Simulation summary

We ran PBEsol on RbSrBiBr₆ [No. 149] and found that its effective mass of electrons is 0.98 m0.